Sc2Ti2N3 (C2/m) by r²SCAN, from the optical spectrum -> free-carrier plasma energy 2.65 eV